Calculated properties

According to DD-r²SCAN, the v_N defect in c-boron nitride (lowest-energy configuration for each charge state) (remark: not checked against measurements) has a relaxation volume (charge 0) of -1.2 Å³, a slope of the formation energy with tensile biaxial strain in the (001) plane (charge 0, minimum over orientations) of -30 meV/%, a slope of the formation energy with tensile biaxial strain in the (001) plane (charge 0, maximum over orientations) of 208 meV/%, a slope of the formation energy with tensile strain under uniaxial stress along [110] (charge 0, minimum over orientations) of -15 meV/% and a slope of the formation energy with tensile strain under uniaxial stress along [110] (charge 0, maximum over orientations) of 105 meV/%.
At the r²SCAN level, one B atom captured by the Rh monovacancy in rhodium aluminide in Pm-3m, cubic (B with 8 Al and 6 Rh neighbors) (remark: rough, from a coarse k-mesh) shows a relaxation volume of -3.0 Å³.
According to GGA-PBEsol, the Al_i defect in 3C-gallium(III) phosphide (in the most stable geometry along its diffusion pathway) (remark: a rival form or path lies close; not checked against measurements) has a relaxation volume (charge +1, Fermi level at the valence band top) of 18.5 Å³ and a relaxation volume (charge +1, Fermi level at the conduction band bottom) of 15.1 Å³.
According to r²SCAN, Cu on Al's site in Al3Nb in I4/mmm (the 4d Al site, D022 structure) has a relaxation volume (256-site supercell) of -2.3 Å³, a distance from the defect atom to the nearest Al atom of 2.63 Å and a Bader charge of the Cu defect atom of -1.03 e.
At the DD-r²SCAN level, the Si_Al defect in rhombohedral lanthanum aluminum oxide in R-3c, rhombohedral (lowest-energy configuration for each charge state) (remark: rough, as the host's stress is far from linear; not checked against measurements) shows a relaxation volume (charge +1, Fermi level at the valence band top) of -4.5 Å³, a relaxation volume (charge +1, Fermi level at the conduction band bottom) of -5.8 Å³, a slope of the formation energy with tensile biaxial strain in the (001) plane (charge +1, Fermi level at the valence band top) of 100 meV/% and a slope of the formation energy with tensile strain under uniaxial stress along [100] (charge +1, Fermi level at the valence band top) of 23 meV/%.
At the r²SCAN level, the F_i defect in ruthenium metal in P6_3/mmc, hexagonal (energetically preferred site, F with 4 neighboring Ru) (remark: rough, from a coarse k-mesh) shows a relaxation volume of 13.5 Å³.
According to r²SCAN, the Sn_Co defect in cobalt monosilicide in P2_13, cubic has a relaxation volume (216-site supercell) of 15.2 Å³, a distance from the defect atom to the nearest Si atom of 2.55 Å, a displacement of the Sn defect atom from the center of its site of 0.07 Å and a Bader charge of the Sn defect atom of 0.50 e.
At the GGA-PBEsol level, the Mg_Sc defect in L12 scandium trialuminide in Pm-3m, cubic (remark: not checked against measurements) shows a relaxation volume of 2.4 Å³, a slope of the formation energy with tensile biaxial strain in the (001) plane of -22 meV/% and a slope of the formation energy with tensile strain under uniaxial stress along [100] of -9 meV/%.
According to r²SCAN, Hf on W's site in W in Im-3m (remark: the same calculation in PBEsol missed its lab check) has a relaxation volume of 3.5 Å³, a slope of the formation energy with tensile biaxial strain in the (110) plane of -84 meV/% and a slope of the formation energy with tensile strain under uniaxial stress along [100] of -33 meV/%.
At the GGA-PBEsol level, Re on Al's site in θ-CuAl2 in I4/mcm (remark: not checked against measurements) shows a relaxation volume of -5.5 Å³, a slope of the formation energy with tensile biaxial strain in the (001) plane of -12 meV/% and a slope of the formation energy with tensile strain under uniaxial stress along [100] of -4 meV/%.
At the DD-r²SCAN level, a Si_Al-v_O pair in corundum (aluminium oxide) (lowest-energy configuration for each charge state) (remark: not checked against measurements) shows a relaxation volume (charge +1, Fermi level at the valence band top) of -3.0 Å³, a relaxation volume (charge +1, Fermi level at the conduction band bottom) of 5.0 Å³, a slope of the formation energy with tensile biaxial strain in the (001) plane (charge +1, Fermi level at the valence band top) of 174 meV/%, a slope of the formation energy with tensile strain under uniaxial stress along [100] (charge +1, Fermi level at the valence band top, minimum over orientations) of 39 meV/% and a slope of the formation energy with tensile strain under uniaxial stress along [100] (charge +1, Fermi level at the valence band top, maximum over orientations) of 77 meV/%.
According to r²SCAN, interstitial N in Mo3Al in Pm-3n has a relaxation volume (216-site supercell) of 11.2 Å³, a distance from the defect atom to the nearest Mo atom of 1.89 Å and a Bader charge of the N defect atom of -1.55 e.
According to HSE, an Al_Hf-F_O pair in hafnium dioxide in Pca2_1, orthorhombic (lowest-energy configuration for each charge state) (remark: not checked against measurements) has a relaxation volume (charge 0) of -1.6 Å³, a slope of the formation energy with tensile biaxial strain in the (001) plane (charge 0) of 34 meV/% and a slope of the formation energy with tensile strain under uniaxial stress along [100] (charge 0) of -30 meV/%.
At the HSE level, a F_O-P_Si pair in low quartz (silicon dioxide) (lowest-energy configuration for each charge state) (remark: not checked against measurements) shows a relaxation volume (charge 0) of 16.9 Å³, a slope of the formation energy with tensile biaxial strain in the (001) plane (charge 0) of -73 meV/%, a slope of the formation energy with tensile strain under uniaxial stress along [100] (charge 0, minimum over orientations) of -49 meV/% and a slope of the formation energy with tensile strain under uniaxial stress along [100] (charge 0, maximum over orientations) of -19 meV/%.
According to r²SCAN, the Zn_Si defect in moly disilicide in I4/mmm, tetragonal has a relaxation volume (225-site supercell) of 2.2 Å³, a distance from the defect atom to the nearest Si atom of 2.55 Å and a Bader charge of the Zn defect atom of 0.11 e.
At the HSE level, the Co_In defect in bixbyite indium sesquioxide in Ia-3, cubic (lowest-energy configuration for each charge state) (remark: not checked against measurements) shows a relaxation volume (charge +1, Fermi level at the valence band top) of -12.0 Å³ and a relaxation volume (charge +1, Fermi level at the conduction band bottom) of -6.0 Å³.
According to HSE, a C_N-Ge_Al pair in 2H-aluminium nitride (lowest-energy configuration for each charge state) (remark: not checked against measurements) has a relaxation volume (charge 0) of 4.1 Å³, a slope of the formation energy with tensile biaxial strain in the (001) plane (charge 0) of -69 meV/%, a slope of the formation energy with tensile strain under uniaxial stress along [100] (charge 0, minimum over orientations) of -25 meV/% and a slope of the formation energy with tensile strain under uniaxial stress along [100] (charge 0, maximum over orientations) of -23 meV/%.
At the HSE level, the Al_i defect in diamond cubic elemental silicon in Fd-3m, cubic (in the most stable geometry along its diffusion pathway) (remark: a rival form or path lies close; the same calculation in r2SCAN missed its lab check) shows a relaxation volume (charge +1, Fermi level at the valence band top) of 12.6 Å³ and a relaxation volume (charge +1, Fermi level at the conduction band bottom) of 9.8 Å³.
According to HSE, a C_Si-O_C pair in 3C-carborundum (lowest-energy configuration for each charge state) (remark: not checked against measurements) has a relaxation volume (charge +1, Fermi level at the valence band top) of -8.3 Å³, a relaxation volume (charge +1, Fermi level at the conduction band bottom) of -8.7 Å³, a slope of the formation energy with tensile biaxial strain in the (001) plane (charge +1, Fermi level at the valence band top) of 159 meV/%, a slope of the formation energy with tensile strain under uniaxial stress along [110] (charge +1, Fermi level at the valence band top, minimum over orientations) of -5 meV/% and a slope of the formation energy with tensile strain under uniaxial stress along [110] (charge +1, Fermi level at the valence band top, maximum over orientations) of 173 meV/%.
At the r²SCAN level, hydrogen hopping between interstitial positions in zirconium mononitride in Fm-3m, cubic (rate-limiting transition state for 3D diffusion, H with 2 Zr and 2 N neighbors) (remark: rough, from a coarse k-mesh) shows a relaxation volume of 5.0 Å³.
At the r²SCAN level, the Ti_Zn defect in zincite (zinc(II) oxide) (lowest-energy configuration for each charge state) (remark: not checked against measurements) shows a relaxation volume (charge +2, Fermi level at the valence band top) of 8.3 Å³, a relaxation volume (charge +2, Fermi level at the conduction band bottom) of 11.6 Å³, a slope of the formation energy with tensile biaxial strain in the (001) plane (charge +2, Fermi level at the valence band top) of -112 meV/% and a slope of the formation energy with tensile strain under uniaxial stress along [100] (charge +2, Fermi level at the valence band top) of -29 meV/%.
According to r²SCAN, the Fe_Si defect in sinoite (disilicon dinitride oxide) (lowest-energy configuration for each charge state) (remark: not checked against measurements) has a relaxation volume (charge -2, Fermi level at the valence band top) of 16.2 Å³ and a relaxation volume (charge -2, Fermi level at the conduction band bottom) of -5.1 Å³.
At the GGA-PBEsol level, the K_i defect in α-gallium(III) nitride (in the most stable geometry along its diffusion pathway) (remark: not checked against measurements) shows a relaxation volume (charge +1, Fermi level at the valence band top) of 22.5 Å³ and a relaxation volume (charge +1, Fermi level at the conduction band bottom) of 28.1 Å³.
According to DD-r²SCAN, Ga on Zn's site next to Li on Zn's site in InGaZnO4 in P2/m (with its cations ordered, in its lowest form at each charge) (remark: not checked against measurements) has a relaxation volume (charge +1, Fermi level at the valence band top) of -0.5 Å³ and a relaxation volume (charge +1, Fermi level at the conduction band bottom) of 3.2 Å³.
At the r²SCAN level, the Ag_Mg defect in periclase (magnesia) (lowest-energy configuration for each charge state) (remark: not checked against measurements) shows a relaxation volume (charge +1, Fermi level at the valence band top) of 6.2 Å³ and a relaxation volume (charge +1, Fermi level at the conduction band bottom) of 16.0 Å³.
According to DD-r²SCAN, Zn on Sn's site in rutile SnO2 in P42/mnm (in its lowest form at each charge) (remark: not checked against measurements) has a relaxation volume (charge -2, Fermi level at the valence band top) of 2.6 Å³, a relaxation volume (charge -2, Fermi level at the conduction band bottom) of -14.7 Å³, a slope of the formation energy with tensile biaxial strain in the (001) plane (charge -2, Fermi level at the valence band top) of -64 meV/% and a slope of the formation energy with tensile strain under uniaxial stress along [100] (charge -2, Fermi level at the valence band top) of -13 meV/%.
According to r²SCAN, the H_i defect in β-gallia in C2/m, monoclinic (lowest-energy configuration for each charge state) (remark: not checked against measurements) has a relaxation volume (charge +1, Fermi level at the valence band top) of 2.7 Å³, a relaxation volume (charge +1, Fermi level at the conduction band bottom) of 9.9 Å³, a slope of the formation energy with tensile biaxial strain in the (001) plane (charge +1, Fermi level at the valence band top) of -31 meV/% and a slope of the formation energy with tensile strain under uniaxial stress along [100] (charge +1, Fermi level at the valence band top) of -12 meV/%.
At the r²SCAN level, the Co_Ta defect in theta-tantalum mononitride in P-6m2, hexagonal (remark: not checked against measurements) shows a relaxation volume of -2.4 Å³, a local moment on the solute of 1.4 μB, a change in the total moment from the defect of 0.5 μB, a slope of the formation energy with tensile biaxial strain in the (001) plane of 31 meV/% and a slope of the formation energy with tensile strain under uniaxial stress along [100] of 11 meV/%.
At the HSE level, the v_As defect in zinc-blende gallium(III) arsenide in F-43m, cubic (lowest-energy configuration for each charge state) shows a relaxation volume (charge +1, Fermi level at the valence band top) of -6.8 Å³, a relaxation volume (charge +1, Fermi level at the conduction band bottom) of 11.9 Å³, a slope of the formation energy with tensile biaxial strain in the (001) plane (charge +1, Fermi level at the valence band top, minimum over orientations) of 11 meV/%, a slope of the formation energy with tensile biaxial strain in the (001) plane (charge +1, Fermi level at the valence band top, maximum over orientations) of 84 meV/%, a slope of the formation energy with tensile strain under uniaxial stress along [110] (charge +1, Fermi level at the valence band top, minimum over orientations) of -14 meV/% and a slope of the formation energy with tensile strain under uniaxial stress along [110] (charge +1, Fermi level at the valence band top, maximum over orientations) of 96 meV/%.
According to HSE, Mg on Hf's site in HfZrO4 in Pc (an ordered alloy, in its lowest form at each charge) (remark: not checked against measurements) has a relaxation volume (charge -2, Fermi level at the valence band top) of 2.3 Å³, a relaxation volume (charge -2, Fermi level at the conduction band bottom) of -1.2 Å³, a slope of the formation energy with tensile biaxial strain in the (001) plane (charge -2, Fermi level at the valence band top) of -16 meV/% and a slope of the formation energy with tensile strain under uniaxial stress along [100] (charge -2, Fermi level at the valence band top) of 35 meV/%.
At the r²SCAN level, the v_N defect in delta-titanium mononitride (remark: not checked against measurements) shows a relaxation volume of -0.5 Å³, a slope of the formation energy with tensile biaxial strain in the (001) plane of 14 meV/% and a slope of the formation energy with tensile strain under uniaxial stress along [100] of 6 meV/%.
According to GGA-PBEsol, interstitial Zr in zinc-blende SiGe in F-43m (an ordered alloy, in the lowest form on its migration path) (remark: not checked against measurements) has a relaxation volume (charge +1, Fermi level at the valence band top) of 17.3 Å³ and a relaxation volume (charge +1, Fermi level at the conduction band bottom) of 14.2 Å³.